Calculated properties

Formula	Space group	Method	Result	lab value
CaScAlSiO$_6$	C2, No. 5	r2SCAN shifted to the HSE06 gap	static refractive index n(0) 1.73; optical permittivity ε$_{opt}$ 2.98; 589 nm refractive index 1.74; birefringence in the long-wavelength limit 0.015; birefringence at 589 nm 0.014; V-number 60	-
Hf3Pd4Bi2Sb2	I-42m	r2SCAN shifted to the HSE06 gap	static refractive index n(0) 4.24; optical permittivity ε$_{opt}$ 18.0; 589 nm refractive index 5.18; birefringence in the long-wavelength limit 0.025; birefringence at 589 nm 0.138; direct-transition absorption onset at α = 1 × 10⁴ cm⁻¹ 1.27 eV	-
C$_9$H$_6$BrNO	P2$_1$/c, No. 14	r2SCAN+rVV10 shifted to the HSE06 gap	static refractive index n(0) 1.88; optical permittivity ε$_{opt}$ 3.54; 589 nm refractive index 1.96; birefringence in the long-wavelength limit 0.613; birefringence at 589 nm 0.741; V-number 14	-
scheelite-type YVO4	I41/a	r2SCAN shifted to the HSE06 gap	static refractive index n(0) 2.16; optical permittivity ε$_{opt}$ 4.65; 589 nm refractive index 2.22; birefringence in the long-wavelength limit 0.112; birefringence at 589 nm 0.125; V-number 25	YVO4 (I41/amd): refractive index = 1.97 (at 800 nm), size of the birefringence = 0.2268 (single crystal, at 589 nm, positive uniaxial)
Nb3PuK2O12	R-3m	r2SCAN shifted to the HSE06 gap	static refractive index n(0) 2.19; optical permittivity ε$_{opt}$ 4.81; 589 nm refractive index 2.35; birefringence in the long-wavelength limit 0.030; birefringence at 589 nm 0.014; direct-transition absorption onset at α = 1 × 10⁴ cm⁻¹ 2.84 eV	-
Li$_3$NdHo$_2$Te$_6$	C2/m, No. 12	r2SCAN+rVV10 shifted to the HSE06 gap	static refractive index n(0) 2.78; optical permittivity ε$_{opt}$ 7.71; 589 nm refractive index 3.18; birefringence in the long-wavelength limit 0.133; birefringence at 589 nm 0.262; direct-transition absorption onset at α = 1 × 10⁴ cm⁻¹ 2.73 eV	-
C$_5$H$_9$N$_2$NaO$_6$	P$\bar{1}$, No. 2	r2SCAN+rVV10 shifted to the HSE06 gap	static refractive index n(0) 1.78; optical permittivity ε$_{opt}$ 3.15; 589 nm refractive index 1.90; birefringence in the long-wavelength limit 0.628; birefringence at 589 nm 0.875; direct-transition absorption onset at α = 1 × 10⁴ cm⁻¹ 3.16 eV	-
Ba$_5$Sm$_8$Mn$_4$O$_{21}$	I4/m, No. 87	r2SCAN+U shifted to the HSE06 gap	static refractive index n(0) 2.01; optical permittivity ε$_{opt}$ 4.06; 589 nm refractive index 2.06; birefringence in the long-wavelength limit 0.028; birefringence at 589 nm 0.032; V-number 32	-
Tl$_6$TeO$_6$	R$\bar{3}$, No. 148	r2SCAN shifted to the HSE06 gap	static refractive index n(0) 2.57; optical permittivity ε$_{opt}$ 6.60; 589 nm refractive index 2.84; birefringence in the long-wavelength limit 0.045; birefringence at 589 nm 0.080; direct-transition absorption onset at α = 1 × 10⁴ cm⁻¹ 2.66 eV	-
Ag$_2$Cr$_3$TaS$_8$	R$\bar{3}$m, No. 166	r2SCAN shifted to the HSE06 gap	static refractive index n(0) 3.38; optical permittivity ε$_{opt}$ 11.4; 589 nm refractive index 3.38; birefringence in the long-wavelength limit 0.092; birefringence at 589 nm 0.030; direct-transition absorption onset at α = 1 × 10⁴ cm⁻¹ 0.86 eV	-
AgHfCl$_6$	C2/m, No. 12	r2SCAN+rVV10 shifted to the HSE06 gap	static refractive index n(0) 2.08; optical permittivity ε$_{opt}$ 4.34; 589 nm refractive index 2.10; birefringence in the long-wavelength limit 0.437; birefringence at 589 nm 0.689; direct-transition absorption onset at α = 1 × 10⁴ cm⁻¹ 1.49 eV	-
CoMnB$_2$O$_5$	P$\bar{1}$, No. 2	r2SCAN+U shifted to the HSE06 gap	static refractive index n(0) 1.75; optical permittivity ε$_{opt}$ 3.07; 589 nm refractive index 1.77; birefringence in the long-wavelength limit 0.084; birefringence at 589 nm 0.089; V-number 52	-